{"compound": "Ru(0001) (clean surface)", "system": "reaction Hf(NMe2)4 → C8H23HfN4* + H* (by C-H scission; Hf(NMe2)4 = tetrakis(dimethylamido)hafnium) at a full inhibitor layer of butanoic acid (bound by nPrCOOH → C4H7O2* + ½ H2; 6.3 per nm²), less one molecule per cell,, 1.57 nm² cell", "method": "r²SCAN+rVV10", "remark": "not checked against measurements", "apparent barrier (transition state vs. separated reactants) [eV]": 1.68, "Ea from the adsorbed state [eV]": 2.28, "change in transition-state energy on inhibition, inhibited minus uninhibited, most favourable site on each surface [eV]": 5.25}
{"compound": "bare (100) face of TiN", "system": "reaction [CH3O]* + Ru(PhEt)(Et-chd) → [CH3O]Ru(PhEt)* + Et-chd (Ru(PhEt)(Et-chd) = (1-ethyl-1,4-cyclohexadiene)(ethylbenzene)ruthenium) at a full inhibitor layer of trimethoxy(propyl)silane (bound by Si(nPr)(OMe)3 → SiC5H13O2* + CH3O*; 1.7 per nm²), less one molecule per cell,, 1.78 nm² cell", "method": "r²SCAN+rVV10", "remark": "not checked against measurements; a spectator ligand has slipped on or left its metal; from a constrained structure, not a true saddle", "apparent barrier (transition state vs. separated reactants) [eV]": 1.78, "Ea from the adsorbed state [eV]": 2.97}
{"compound": "non-crystalline Si₃N₄ with 4.3 surface NH₂ and 4.3 surface NH per square nanometer", "system": "reaction Ru(tmm)(CO)3 → Ru(tmm)(CO)2* + CO (Ru(tmm)(CO)3 = tricarbonyl(trimethylenemethane)ruthenium) at a full inhibitor layer of butanoic acid (bound by nPrCOOH + NH2* → C4H7O2* + NH3; 4.3 per nm²), less one molecule per cell,, 1.16 nm² cell", "method": "rev-vdW-DF2//r²SCAN+rVV10", "remark": "not checked against measurements; its edge-sharing tetrahedra may be unusually reactive; one patch of a glass that a learned potential made; the slab has a lower form", "apparent barrier (transition state vs. separated reactants) [eV]": 1.73, "Ea from the adsorbed state [eV]": 2.27, "change in transition-state energy on inhibition, inhibited minus uninhibited, most favourable site on each surface [eV]": 0.74, "energy change of reaction from isolated reactants to adsorbed products [eV]": 1.02, "net reaction energy with reactants and products at infinite separation [eV]": 1.10}
{"compound": "amorphous SiO₂ with 4.1 OH/nm²", "system": "reaction O-[C2H6ClSi]* + MoCl5 → O-MoCl4* + [C2H6ClSi]Cl at a full inhibitor layer of dichlorodimethylsilane (bound by SiMe2Cl2 + H* → SiC2H6Cl* + HCl; 2.8 per nm²), less one molecule per cell,, 1.45 nm² cell", "method": "rev-vdW-DF2//r²SCAN+rVV10", "remark": "not checked against measurements; from a constrained structure, not a true saddle; one patch of a glass that a learned potential made; the slab has a lower form; the true top may be higher", "apparent barrier (transition state vs. separated reactants) [eV]": 0.66, "Ea from the adsorbed state [eV]": 1.24}
{"compound": "a-Ta₂O₅", "system": "reaction Ta-O + HF → Ta-F + H-O of one molecule with one Ta-O bond, at one 2.07 Å bond picked as typical, with the attacked Ta bonded to 6 O, and the leaving O to 3 Ta at angles of 106° and 106° to the bond", "method": "PBE0-D3(BJ) on r²SCAN+rVV10 geometries", "remark": "barely checked against measurements; a learned potential made the glass; other bonds change too; probably about 0.2 eV too low, to judge by coupled cluster on molecules; the search is unsure in glasses with a metal; the attacked bond doesn't fully break; a higher saddle may lie on the way", "transition-state energy relative to the gas-phase molecule and pristine glass [eV]": 1.58, "transition-state energy above the molecule's lowest state beside the bond [eV]": 1.69}
{"compound": "W(110) (clean surface)", "system": "reaction [C4H4N]* + Mo(CO)6 → [C4H4N]Mo(CO)5* + CO at a full inhibitor layer of pyrrole (bound by pyrrole → C4H4N* + ½ H2; 4.7 per nm²), less one molecule per cell,, 1.48 nm² cell", "method": "optB88-vdW//r²SCAN+rVV10", "remark": "not checked against measurements; from a constrained structure, not a true saddle", "apparent barrier (transition state vs. separated reactants) [eV]": 2.55, "Ea from the adsorbed state [eV]": 3.55}
{"compound": "fluorinated wurtzite ZnO(10-10) with 11.9 F/nm²", "system": "ligand transfer F* + NbCl5 → Cl* + NbFCl4, which hands Cl to a top Zn atom (originally bonded to 4 F and 1 O), 1.34 nm² cell", "method": "HSE06-D3(BJ)//r²SCAN+rVV10", "remark": "r2SCAN+rVV10 missed its lab check on barriers; a higher saddle may lie on the way; a lower path may exist; much of the barrier may be the way back from a partly reacted state; the surface is metastable, as it has a lower form", "energy of the transition state relative to the isolated reactants [eV]": -1.46, "reverse activation barrier relative to the adsorbed products [eV]": 0.41, "effective activation energy Ea,eff (largest uphill climb from any state to a later one, desorption included) [eV]": 1.08}
{"compound": "amorphous Al₂O₃ with 7.2 OH/nm²", "system": "reaction O-H* + MoCl5 → O-MoCl4* + HCl at a full inhibitor layer of CF3C2H4SH (bound by CF3C2H4SH + OH* → C3H4SF3* + H2O; 2.7 per nm²), less one molecule per cell,, 1.11 nm² cell", "method": "rev-vdW-DF2//r²SCAN+rVV10", "remark": "not checked against measurements; an unconfirmed saddle; one patch of a glass that a learned potential made; the slab has a lower form", "apparent barrier (transition state vs. separated reactants) [eV]": -0.23, "Ea from the adsorbed state [eV]": 1.53, "change in transition-state energy on inhibition, inhibited minus uninhibited, most favourable site on each surface [eV]": 0.78}
{"compound": "bare Cu(111)", "system": "reaction Ru(EtCp)2 → Ru(EtCp)* + EtCp* (Ru(EtCp)2 = bis(ethylcyclopentadienyl)ruthenium) at a full inhibitor layer of trichloro(propyl)silane (bound by Si(nPr)Cl3 → SiC3H7Cl2* + Cl*; 2.0 per nm²), less one molecule per cell,, 1.48 nm² cell", "method": "optB88-vdW//r²SCAN+rVV10", "remark": "not checked against measurements; an unconfirmed saddle; the inhibitors move aside, over an unknown barrier", "apparent barrier (transition state vs. separated reactants) [eV]": -0.08, "Ea from the adsorbed state [eV]": 1.30, "change in transition-state energy on inhibition, inhibited minus uninhibited, most favourable site on each surface [eV]": 0.14}
{"compound": "hydrogenated amorphous silicon carbonitride (SiCN:H) with 39% H (modelled as Si36N22C28H54)", "system": "reaction Si-C + HBr → Si-Br + H-C of one molecule with one Si-C bond, at one 1.87 Å bond picked for a low product, with the attacked Si bonded to 1 H, 1 N and 2 C, and the leaving C to 4 Si at angles of 104°, 108° and 129° to the bond", "method": "PBE0-D3(BJ) on r²SCAN+rVV10 geometries", "remark": "barely checked against measurements; the glass is a bond-switching model; probably about 0.2 eV too low, to judge by coupled cluster on molecules; the highest of 2 saddles", "transition-state energy relative to the gas-phase molecule and pristine glass [eV]": 0.83, "transition-state energy above the molecule's lowest state beside the bond [eV]": 1.30}
{"compound": "amorphous HfO₂ with 6.7 OH/nm²", "system": "reaction O-[C5H13O2Si]* + MoO2Cl2 → O-MoOCl2(O[C5H13O2Si])* at a full inhibitor layer of trimethoxy(propyl)silane (bound by Si(nPr)(OMe)3 + H* → SiC5H13O2* + CH4O; 2.5 per nm²), 1.19 nm² cell", "method": "rev-vdW-DF2//r²SCAN+rVV10", "remark": "not checked against measurements; an unconfirmed saddle; one patch of a glass that a learned potential made", "apparent barrier (transition state vs. separated reactants) [eV]": 0.84, "Ea from the adsorbed state [eV]": 1.18}
{"compound": "Mo(110) (clean surface)", "system": "reaction Mo(NtBu)2(NMe2)2 → Mo(NtBu)(NMe2)2* + NtBu* (Mo(NtBu)2(NMe2)2 = bis(tert-butylimido)bis(dimethylamido)molybdenum) at a full inhibitor layer of pyridine (bound by pyridine → C5H4N* + ½ H2; 4.6 per nm²), less one molecule per cell,, 1.54 nm² cell", "method": "r²SCAN+rVV10", "remark": "not checked against measurements; from a constrained structure, not a true saddle; its electronic state is in doubt; the inhibitors move aside, over an unknown barrier", "apparent barrier (transition state vs. separated reactants) [eV]": 3.94, "Ea from the adsorbed state [eV]": 4.80, "change in transition-state energy on inhibition, inhibited minus uninhibited, most favourable site on each surface [eV]": 8.77}